Simulation summary

Calculations on Ba3SrAg4Te6 in Cm with PET-OMAD-S (machine-learned potential) yield a volume of 31.4 Å³/atom.
Calculations on KNaAu2S2 in Amm2 with GW (G0W0@HSE06) yield a theoretical band gap of 3.25 eV.
With MACE-MPA-0 (machine-learned potential), we obtain for Mg2GeS4 in I-42m an elastic constant C44 of 22.14 GPa, a Poisson's ratio (Hill average) of 0.333, a longitudinal speed of sound in a polycrystal of 4.695 km/s, a transverse speed of sound in a polycrystal of 2.348 km/s and an elastic Debye temperature of 269.8 K.
With GAM, we obtain for Hg4SSe2Te in P-4m2 (same cell size and shape as Cd4SSe2Te) (remark: without LO-TO splitting) a highest zone-center phonon frequency of 201 cm-1.
Calculations on CsRb3Te2 in P-4m2 with GGA-PBEsol yield a mean electron effective mass of 0.30 m_e.
Calculations on LiVPtZn in F-43m with GW (G0W0@r²SCAN) yield a theoretical smallest direct gap of 0.901 eV.
With SOGGA, we obtain for InGa2AlAs4 in Pmm2 (+2.4% (100) biaxial strain, out-of-plane dimension fixed) (remark: without LO-TO splitting) a highest zone-center phonon frequency of 351 cm-1.
With DFT-LDA, we obtain for Cu3Te2 in P-3m1 (same cell size and shape as Ag3Te2) a theoretical band gap of 0.00 eV.
With DFT-LDA, we obtain for MgB2C2 in I4/mcm a lowest optical phonon at the zone centre (negative if imaginary) of 74.16 cm⁻¹.
With HSE06 hybrid DFT, we obtain for ScSbSe in I4/mmm (same cell size and shape as ScAsSe) (remark: without LO-TO splitting) a highest zone-center phonon frequency of 246 cm-1.
Calculations on Ni2B in I4/mcm ((001) biaxial strain, ε = +1%) with WC yield a density of states within about 0.2 eV of the Fermi level of 0.637 states/eV per atom.
Calculations on Ta2CoRu5 in I4/mmm with DFT-LDA yield a volume of 13.7 Å³/atom.
With MS2, we obtain for K2ZrH6 in P-62m a formation energy of -0.44 eV/atom.
With GGA-PBEsol, we obtain for Ba2Ga3Sn in Pmm2 (remark: without LO-TO splitting) a highest zone-center phonon frequency of 224 cm-1.
With r2SCAN meta-GGA, we obtain for AgIn4Sb in C2/m a density of states within about 0.2 eV of the Fermi level of 0.433 states/eV per atom.
With r2SCAN meta-GGA, we obtain for NbO in Pm-3m (+1% strain applied along the [111] axis) a density of states within about 0.2 eV of the Fermi level of 0.336 states/eV per atom, a Drude plasma energy (mean over directions) of 5.320 eV, a Drude plasma energy (in the basal plane) of 5.327 eV, a Drude plasma energy (along c) of 5.306 eV, a resistivity times mean free path, ρλ (mean over directions) of 11.28 10⁻¹⁶ Ω m² and a resistivity times mean free path, ρλ (in the basal plane) of 11.31 10⁻¹⁶ Ω m².